DFT results

## V_Si at the Pd-terminated (101̄1) surface of Fe₂P-type Pd₂Si, without reconstruction, thermodynamically most stable termination
RPBE + transition-state theory with r2SCAN vibrations results
remark: the same calculation in r2SCAN missed its lab check on pure metals' adatoms; the vibrations may not be converged with the k-points; a lower path may exist; a lower form of the defect may exist; the crystal distorts easily, so it may depend on the cell; may be far off, as the crystal is nearly unstable
log10 of the [010]-direction defect diffusion coefficient in cm²/s at 300 °C: -13.1
log10 of the surface-layer thickness–diffusivity product for mass transport (δD, cm^3 s^-1), 100 °C, along [010], at exact stoichiometry: -30.4
log10 of the surface-layer thickness–diffusivity product for mass transport (δD, cm^3 s^-1), 300 °C, along [010], at exact stoichiometry: -22.6
log10 of the surface-layer thickness–diffusivity product for mass transport (δD, cm^3 s^-1), 400 °C, along [010], at exact stoichiometry: -20.4